First-principles data

| crystal | symmetry | system | method | result |
|---|---|---|---|---|
| ScTe (scandium telluride) | Fm-3m | - | r2SCAN | net magnetic moment μ 0.00 μB per atom |
| LuSi (lutetium silicide) | Cmcm | - | phonons alone in PBEsol, at 300 K | electron mean free path λ (300 K) 9.1 nm |
| AgCrTe2 (silver chromium telluride) | R3m | - | HSE06 | calculated energy band gap 0.47 eV |
| intermetallic Ni3Al7 | Im-3m | - | PBEsol | mean linear thermal expansion coefficient at 300 K (full QHA, PBEsol) 11.1 ×10⁻⁶ K⁻¹; PBEsol percentage of the other modes' thermal expansion cancelled at 300 K by phonons that stiffen on expansion 0.0 % |
| intermetallic MgAg5Zn4 | P21 | - | r2SCAN | ΔHf -0.10 eV/atom |
| LaRh2P2 (lanthanum rhodium phosphide) | P4/nmm | - | LDA | reflectance at a wavelength of 58.4 nm from time-dependent density functional theory 11.1 %; reflectance at a wavelength of 30.4 nm from time-dependent density functional theory 1.15 %; inverse absorption coefficient α⁻¹ at 58.4 nm from time-dependent density functional theory 8.2 nm; inverse absorption coefficient α⁻¹ at 30.4 nm from time-dependent density functional theory 23.2 nm |
| BaIn6Ge2 (barium indium germanide) | P4/mmm | - | r2SCAN | hyperbolic bandwidth 0.00 eV; CIE 1976 a,b chroma 1; CIELAB L* 89; a* 0.00; yellowness (b*) 1; minimum plasma energy over polarizations 5.42 eV |
| Hf2SnB2 | P-6m2 | - | r2SCAN | ρ_calc 11.34 g cm⁻³; energy relative to competing phases 9 meV/atom; cohesive energy (E_coh) 6.47 eV/atom; density of states at the Fermi level 0.18 per eV per atom |
| Ti2Ga3 | P4/m | - | r2SCAN+rVV10 | signed spin polarisation of the current (majority +, minority −) 0.0 %; √⟨v_F²⟩ 3.89 10⁵ m/s; minimum directional plasma frequency 2.95 eV; resistivity × mean free path (ρλ) 15.7 10⁻¹⁶ Ω m²; ρλ along the best axis 14.4 10⁻¹⁶ Ω m²; product of bulk resistivity and mean free path along the least favourable axis 19.3 10⁻¹⁶ Ω m² |
| hexagonal perovskite BaNiO3 | - | - | r2SCAN+rVV10 | ΔHf -2.02 eV/atom |
| NiRhH2 (nickel rhodium hydride) | R-3m | - | PBEsol | ΔHf -0.07 eV/atom |
| Rh2O3 | Pbca | - | r2SCAN | electronic contribution to the dielectric constant from r2SCAN 14.47 |
| Ga3SbP2 | Imm2 | - | r2SCAN | CBM effective mass 0.25 m0 |
| AcBiO2Se | Amm2 | - | r2SCAN | high-frequency dielectric constant 6.42; wavenumber of the lowest optical phonon at the Γ point 18 cm^-1; highest phonon frequency at Γ with the non-analytical term correction 562 cm^-1; mean wavenumber of the polar vibrational modes 88 cm^-1 |
| MgIrB (magnesium iridium boride) | P6222 | - | r2SCAN | net magnetic moment μ 0.00 μB per atom |
| LiY3SiSe6S | P63 | - | r2SCAN | minimum principal piezoelectric strain coefficient for a field along the polar axis -49.1 pC/N; largest squared coupling factor of the thickness-shear mode 35.4 %; largest transverse piezoelectric stress coefficient e31,f of a film clamped in plane 2.34 C/m2; highest thin-film figure of merit for energy harvesting (e31,f²/ε) 21.9 GPa |
| NiGe3P4 | P-43m | - | r2SCAN | net magnetic moment μ 0.00 μB per atom |
| W2MoTe2Se4 | Amm2 | - | r2SCAN+D4 | closest approach in energy of the top valence band to the next lower band around the VBM 0.00 eV; smallest principal effective mass of holes 0.78 m0; highest hole effective mass in any crystal direction 2.89 m0; energy separation to the next band at the valence band maximum 0.03 eV; mean effective mass m* of the heavier charge carrier 1.15 m0 |
| Mg2Sb (magnesium antimonide) | F-43m | - | r2SCAN | ratio of the second-largest to the largest principal plasma energy 1 |
| PtTa2Se6 (platinum tantalum selenide) | C2/m | - | r2SCAN+D4 | ΔHf -0.79 eV/atom |
| CsK2OI | P63/mmc | - | r2SCAN+rVV10 | calculated energy band gap 1.82 eV |
| SnTaN3 (tin tantalum nitride) | Cc | temperature: 300, grain: 50 | r2SCAN | Γ_4ph/Γ_total of heat-carrying phonons at 300 K (r2SCAN, BTE) 11 %; r2SCAN BTE mean free path Λ50 at 50% thermal conductivity accumulation at 300 K 75.6 nm; fraction of bulk lattice thermal conductivity retained at a grain size of 50 nm at 300 K (r2SCAN) 43 % |
| Mg2B2O5 | P-1 | - | DD-r2SCANH | calculated energy band gap 9.51 eV |
| Cs3H2F | P4/mmm | - | r2SCAN+rVV10 | ΔHf -1.15 eV/atom |